DFT results

Ta2NbBiO10 (Pm, #6) by GGA-PBE → formation energy from the elements -2.21 eV atom⁻¹